Computed values

* Ba1 O2 Se1 Zr1 in P4/mmm, tetragonal: GW (G0W0@LDA) calculated minimum direct band gap 2.951 eV